First-principles data

Crystal  Symmetry  System  Functional  Remark  Share of the ballistic conductance (layer 1 from the top, Si) [%]
NiSi  Pnma  free-standing 0.84 nm thick (001) film, 12 atomic layers, both faces Si-terminated and cut 0.59 Å above the next Ni layer, 300 K, current along [010], by projection on atomic spheres  r²SCAN  magnetic here, unlike the bulk, perhaps spuriously; another spin state competes  5.2